First-principles data

| compound | system | method | remark | result |
|---|---|---|---|---|
| gas-phase insertion TaH3Cp2 + SiF2 → TaH2(SiHF2)Cp2 | - | transition-state theory with Eckart tunneling on PBE0-D3(BJ)//ωB97X-D3(BJ) | the same calculation in ωB97M-V missed its lab check on rates; overstated, as the saddle lies below the reactants; may be far slower at low pressure | log10 of the rate constant in cm³ molecule⁻¹ s⁻¹ (100 °C, high-pressure limit) -10.8; log10 of the rate constant in cm³ molecule⁻¹ s⁻¹ (200 °C, high-pressure limit) -11.7; log10 of the rate constant in cm³ molecule⁻¹ s⁻¹ (300 °C, high-pressure limit) -12.3; log10 of the rate constant in cm³ molecule⁻¹ s⁻¹ (400 °C, high-pressure limit) -12.7 |
| the aqueous cleavage of the Si-N bond of SiF3-N(CH3)SiH3 (a cluster model of SiCN) by HF2⁻ | 3 further explicit waters, etchant at 1 mol/L, associative path | r2SCAN-D4/SMD//B3LYP-D4 | this method missed its lab check; ωB97M-V's Si-N barriers are far below those from measured etch rates | Gibbs energy barrier at 25 °C (largest rise from the reactants or any minimum reached first) 27.8 kJ/mol; log10 of the Eyring rate per bond in s⁻¹ (25 °C, 1 mol/L of etchant) 7.9 |
| c-BN | complex of a C substitutional on B and a Mg substitutional on B, charge -1, spin 1/2, about C1 symmetry, nucleus: N with 3 B at 1.49 to 1.50 Å, 2.09 Å from the atom with the most spin | DD-PBE0 on HSE06 geometries | this charge is never the stable one | isotropic ¹⁴N hyperfine coupling a 72.2 MHz; axial ¹⁴N hyperfine coupling b (A∥ = a + 2b) 9.95 MHz; quadrupole coupling eQVzz/h of ¹⁴N -1.67 MHz; net spin on the atom (in its Voronoi cell) 0.178 electrons |
| a-Al<sub>2</sub>O<sub>3</sub> with F (reconstructed) | recoil ejection of F from the surface, kick along the outward normal to the F atom, which has 2 F-Al bonds to the surface and lies 1.58 Å below the highest atom, 1.11 nm² cell at 0 K, one trajectory after a recoil of 9.44 eV | r2SCAN molecular dynamics | a learned potential made the glass | rise of the F (at 5.63 fs) 0.54 Å; rise of the F (at 11.9 fs) 1.07 Å; rise of the F (at 17.93 fs) 1.51 Å; rise of the F (at 26.36 fs) 2.04 Å; rise of the F (at 36.29 fs) 2.56 Å; rise of the F (at 47.66 fs) 3.07 Å |